{"formula": "Ru(0001)-(2×2) with 0.25 ML of O in hcp sites", "case": "F atom (bonded to W; one of 4 alike) of intact adsorbed WF6, 0.99 nm⁻² coverage", "xc": "r2SCAN+rVV10", "remark": "partly dissociated, with a bond stretched by over 18%; a bond of the surface opens", "length of the F–W bond [angstrom]": 1.87, "height h above the top non-H atom of the adsorbate-free slab [angstrom]": 2.7}